According to HSE06 on r2SCAN geometries, the 12 Zn atoms in a-InGaZnO (In:Ga:Zn = 1:4:1) (defect-free, melt-quenched sample 6) (remark: such values missed their lab check; a learned potential made the glass) has a mean absolute C_Q(⁶⁷Zn) (all sites) of 23.4 MHz, a site-averaged magnitude of the ⁶⁷Zn NMR quadrupolar coupling C_Q (9 sites with 4 O in the first coordination shell) of 25.6 MHz and a site-averaged magnitude of the ⁶⁷Zn NMR quadrupolar coupling C_Q (3 sites with 5 O in the first coordination shell) of 16.6 MHz.

At the RPBE//r2SCAN+rVV10 level, the removal of one surface atom as AuCl(g) on bare Au(100) following chlorine adsorption, 11.9 × 10¹⁴ cm⁻² Cl added (in-plane supercell area: 1.34 nm2) (remark: not checked against measurements; a rebuilt layer, which a real surface needn't reach; an upper bound) shows a lowest removal energy found among the sites, with any ligands supplied by the surface of 0.77 eV.

According to LAK, substitutional Ti_Hf in the TiN(001)-electrode/a-HfO2/TiN(001)-electrode stack (distance to the outermost electrode plane 8.7 Å, interface 2, in am-HfO2, coordination 6 O, sheet density 8.6×10¹³ cm⁻²) (remark: one site in one model; not checked against measurements) has a formation energy (EF = electrode Fermi level, μ_Ti and μ_Hf from hcp Ti and hcp Hf) of 0.71 eV.

At the DD-PBE0 on HSE06 geometries level, the (B(Al)–B(Al)) defect complex in w-AlN (charge -1, spin 1/2, about C1 symmetry, nucleus: Al with 4 N at 1.88 to 1.93 Å, 2.47 Å from the atom with the most spin) (remark: this charge is never the stable one; the isotropic part lacks core polarization) shows an isotropic ²⁷Al HFCC of -10.1 MHz and a ²⁷Al anisotropic hyperfine constant b (A∥ = a + 2b) of 5.87 MHz.

At the HSE06-D3(BJ)//r2SCAN+rVV10 level, the reaction O-H* + InEt3 → O-InEt2* + C2H6 (first ligand exchange) on α-cristobalite SiO2(101) with 4.9 single silanols per nm² (1.63 nm² cell) (remark: not checked against measurements) shows an adsorption energy prior to reaction (negative values indicate binding) of -1.05 eV, a reaction energy with reactants and products at infinite separation of -2.02 eV, a relative energy of the adsorbed product state before desorption (separated reactants = 0) of -2.31 eV and a ΔE_des (gaseous product) of 0.29 eV.

At the HSE06 ΔSCF on r2SCAN+rVV10 geometries level, a Ta atom (in C8H24N4Ta; bonded to 4 N, and to Ge of the surface) of reacted Ta(NMe2)5 (split into C8H24N4Ta (on Ge) and C2H6N (on Ge)) on p(2×2) asymmetric-dimer reconstruction of clean Ge(100) (at a coverage of 0.78/nm²) (remark: not checked against measurements; other products may be lower; less sure, as electrons probably drifted into a level that the hole pulls down; less sure for a transition metal in a compound) shows a Ta 4f7/2 XPS shift relative to Ta bonded to 5 N in pentakis(dimethylamido)tantalum vapor of -0.09 eV.

At the PBEsol on HSE06 geometries level, the (Be(Ga)–Li(Ga)) defect complex in β-Ga2O3 (-2 charge state, spin-1/2, at Ga sites with 4 and 6 O neighbors at average distances of 1.84 and 2.00 Å respectively, near-C1 symmetry) shows a spin population summed over all Be atoms of -0.01 electrons, a spin population summed over all Ga atoms of -0.01 electrons, a spin population summed over all Li atoms of 0.00 electrons and a spin population summed over all O atoms of 1.02 electrons.

According to transition-state theory on rev-vdW-DF2//r2SCAN+rVV10, the etch step (*N)3SiF + HCl(g) → (*N)2SiClF + *NH (HCl breaking the Si-N back bond) on amorphous Si3N4 with NH2 and NH surface densities of 4.3 and 4.3 nm⁻² (Si site with initial bond lengths Si-F 1.60 Å and Si-N 1.73, 1.76, 1.78 Å, breaking the 1.73 Å bond, 1.16 nm² cell) (remark: r2SCAN+rVV10 missed its lab check on barriers; a higher saddle may lie on the way; a lower path may exist; its edge-sharing tetrahedra may be unusually reactive; one patch of a glass that a learned potential made; one site of one small amorphous model; the surface is metastable, as it has a lower form) has a log10 of the reaction rate per free site in s⁻¹ from the gas phase at 1 Torr and 250 °C of -3.9 and a log10 of the reaction rate per free site in s⁻¹ from the gas phase at 1 Torr and 600 °C of -1.5.

According to PW6B95-D3(BJ)//ωB97X-D3(BJ), the protonolysis reaction Al(C2H5)I2(g) + HI(g) → AlI3(g) + C2H6(g) has an enthalpy change from reactants to products at 298 K of -141.7 kJ mol⁻¹.

According to transition-state theory on r2SCAN+rVV10 with PBEsol's prefactor, a single Cu adatom at a close-packed step of Pd(100) (remark: this method missed its lab check on barriers; the slab's magnetism may be an artefact) has a rate constant k(25 °C) per path for descent of the step by hopping of 4e-05 s⁻¹, a rate constant k(100 °C) per path for descent of the step by hopping of 0.10 s⁻¹, a rate constant k(250 °C) per path for descent of the step by hopping of 810 s⁻¹ and a rate constant k(400 °C) per path for descent of the step by hopping of 120000 s⁻¹.

According to r2SCAN, rhombohedral GeTe (R3m) (polar rhombohedral structure, in hydrostatic tension) (remark: not checked against measurements; the functionals may not fail in the same way) has a theoretical strength in hydrostatic tension at the first true-stress peak of 1.70 GPa, an average engineering linear strain at the stress maximum of 4.4 % and a σ_ideal/(3B) of 0.021.

At the harmonic transition-state theory on optB88-vdW//rev-vdW-DF2 level, the reaction SiH2I2* → SiH2I* + I* on Si-terminated MnP-type RhSi(011) (axes b < a < c) precovered with 8.8 Cl per nm² (1.58 nm² cell) (remark: the same calculation in rev-vdW-DF2 missed its lab check on clean surfaces' barriers; a lower path may have been missed) shows a log10 of the forward rate constant in s⁻¹ at 200 °C of 3.9, a log10 of the forward rate constant in s⁻¹ at 300 °C of 5.5, a log10 of the forward rate constant in s⁻¹ at 400 °C of 6.6 and a log10 of the reverse rate constant in s⁻¹ at 300 °C, per site at unit coverages of -1.6.

According to r2SCAN on r2SCAN+rVV10 geometries, a C atom (in C5H5Co; bonded to H, 2 C and Co; one of 5 alike) of the adsorbed product of the step O-H* + CoCp2 → O-Co(C5H5)* + CpH on hydroxylated α-Al2O3(0001), with 15.3 bridging OH per nm² (coverage 0.73 per nm²) (remark: the program warned about the relaxation's electronic state; the product may have lower forms) has a Bader effective charge of carbon in the ground state of -0.14 e, a Bader charge of C with the core hole (hole charge included) of -1.24 e, a ΔN_Bader of the adsorbate (core-hole state minus ground state, overestimates charge transfer) of 0.18 and an initial-state C 1s CLS range over like atoms (max − min) of 0.07 eV.

At the PBEsol ΔSCF on r2SCAN geometries level, C on N's site in h-BN (P63/mmc) (at the measured lattice, charge +1, atom: N with 3 B at 1.43 to 1.46 Å, 2.5 Å from the defect) (remark: such values missed their lab check; less sure, as charge may have moved towards the hole) shows a N 1s core-electron binding energy shift (ΔCEBE) relative to the pristine lattice of 0.56 eV.

According to LDA, perovskite CaTiO3 with 1 Zn for Ti and 2 Ta for Ti in 8 formula units (lowest arrangement found, stress-free, space group P1, pseudocubic axes a ≤ b ≤ c, single domain at 0 K and fixed strain) (remark: the same calculation in r2SCAN+rVV10 missed its lab check; the cell is polar, so this may be a frozen ferroelectric's response; r2SCAN+rVV10 overestimates undoped CaTiO3's permittivity) has an orientationally averaged static dielectric constant of 119, a zero-frequency relative permittivity along a of 132, an εb(0) of 170 and a static k value in the c direction of 54.3.

At the HISS level, Cu on Ti's site in anatase TiO2 (I41/amd) (net spin 2 μB at charge -1 and 1 μB at charge -2) (remark: a lower electronic state was found; the host also self-traps holes; such values missed their lab check) shows a photoluminescence linewidth at 0 K for recombination of a valence-band hole with the defect in charge state -2 of 0.55 eV.